Calculated properties

formula; symmetry; theory; result
Ni21Er2B6(110) surface; Fm-3m, cubic; r2SCAN; surface energy 2.41 J/m²
ordered CdTe0.75Se0.25; P-43m, cubic; HSE06; "complexity factor of the holes in HSE06 1.9; hole mass in HSE06, in the lightest direction 0.57 mₑ; hole mass in HSE06, in the heaviest direction 0.57 mₑ; least vertical distance from the holes' band to the next, near its edge, in HSE06 0.00 eV; assured complexity factor of the holes in HSE06 1.9; assured density-of-states mass of the holes in HSE06 0.86 mₑ"